DFT results

Crystal; Space group; System; Theory; Remark; Result
polar orthorhombic zirconium(IV) oxide; -; tungsten substitutional on zirconium; HSE; further charges may be stable; emission width at 300 K (hole capture at charge +1) 0.66 eV
Hf0.25Zr0.75O2; Pbca; random alloy; r²SCAN; -; volume 11.2 Å³/atom
Janus SnSeS; -; sulfur interstitial; r2SCAN+rVV10 with HSE06 band edges; further charges may be stable; "transition level above valence band (+2/0) 0.57 eV; transition level below conduction band (+2/0) 1.05 eV"
HfSnSi₂O₇; C2, No. 5; antimony substitutional on tin, in the growth that favours it most; r2SCAN with HSE06 band edges; further charges may be stable; formation energy with Fermi level in mid gap 1.01 eV
Ba₂CaTeO₆; Fm3̄m, No. 225; calcium antisite on the barium site; DD-RSH-CAM; -; "transition level above valence band (+2/+1) 1.16 eV; transition level below conduction band (+2/+1) 5.73 eV; transition level above valence band (+1/0) 1.37 eV; transition level below conduction band (+1/0) 5.52 eV; transition level above valence band (0/-2) 5.93 eV; transition level below conduction band (0/-2) 0.96 eV"
Fe₂O(PO₄); C2/c, No. 15; -; r2SCAN+U; -; theoretical band gap 0.45 eV
SrAl2O4; C2; (001) surface, ending in Al over O, from the bulk band edges; r²SCAN; -; electron affinity 2.00 eV
Ca₅P₃F; P6₃/mcm, No. 193; (101̄0) slab, top layer P, then Ca, from the bulk band edges; HSE; -; ionization potential 4.10 eV